SrCeH6 (strontium cerium hydride) [R-3m], strained +2.25% in shear between [0001] and [1-100] by PBEsol -> magnetic moment 0.02 μB/atom